Calculated properties

compound & symmetry & system & theory & remark & result \\
\hline
Al$_5$W & P6$_3$22, hexagonal & Au dopant on an Al site (Au$_{\mathrm{Al}}$) (site 1 of 3), site fraction 1/30 & r2SCAN & - & substitution energy 1.09 eV \\
VRuCoGa & P4mm & neutral Ru vacancy, 32-atom cell & r2SCAN & doubtful: the result may have an error that comes from the set-up or the analysis & mean outward shift of the defect site's first shell of neighbours -0.045 Å \\
Zn$_3$Cd$_4$S$_4$Se$_3$ & R3m, rhombohedral & neutral missing Zn atom (v$_{\mathrm{Zn}}$) (next to 4 S), supercell size: 42 atoms, reference: pure elements & PET-OMat-S (machine-learned potential) & - & formation energy 3.42 eV \\
AgNiMg$_2$(110) surface & P4/mmm, tetragonal & film thickness 10.8 Å & mBEEF & - & work function 4.07 eV \\
ZnZr$_2$Si & C2, monoclinic & - & r2SCAN & - & density of states within about 0.4 eV of the Fermi level 0.595 states/eV per atom \\
Cu$_7$Nb$_6$(10$\bar{1}$1) surface & R$\bar{3}$m, rhombohedral & film thickness 8.4 Å & PET-MAD-S 1.6 (machine-learned potential) & - & surface energy 2.38 J/m² \\
Zn$_2$CdSeTe$_2$ & I$\bar{4}$m2, tetragonal & - & HSE06 & - & lattice constant a 4.333 Å; lattice constant c 18.48 Å; density 5.528 g/cm³; mean distance to the nearest neighbour 2.618 Å; shortest distance between two atoms 2.536 Å \\
CdAg$_2$GeTe$_4$ & I$\bar{4}$, tetragonal & - & HSE06 & - & volume 32.5 Å³ per atom \\
GaIn$_4$N$_5$ & R3m, rhombohedral & neutral F interstitial defect (F$_{\mathrm{i}}$), supercell of 30 atoms & TASK & - & net spin moment of the cell 1 μB; largest spin moment on one atom 0.659 μB \\
titanium disulfide & P6$_3$mc, hexagonal & - & LDA & - & density of states within about 0.2 eV of the Fermi level 0.206 states/eV per atom \\
double perovskite strontium aluminum tantalate & Fm$\bar{3}$m, cubic & In dopant on a Sr site (In$_{\mathrm{Sr}}$), dopant: In, 12.5% & MS1 & - & net spin moment of the cell 0.998 μB; largest spin moment on one atom 0.521 μB \\
SnHgCu$_2$Te$_4$ & I$\bar{4}$2m, tetragonal & Sb dopant on a Cu site (Sb$_{\mathrm{Cu}}$), site fraction 1/10 & SOGGA & - & calculated gap between filled and empty levels 0.000 eV \\